Q: What does PBEsol give for PdPtGe in Pm?
A: The mean distance from Ge to its 9 nearest neighbours is 2.595 Å.

Q: What does PBE give for Ti4Ni4Si3Ge in Pm?
A: The mean distance from Ge to its 9 nearest neighbours is 2.530 Å and the mean distance from Si to its 9 nearest neighbours is 2.491 Å.

Q: What does r2SCAN give for Pd3Pt2NiSi2Ge in Pm?
A: The mean distance from Ge to its 9 nearest neighbours is 2.630 Å and the mean distance from Si to its 9 nearest neighbours is 2.496 Å.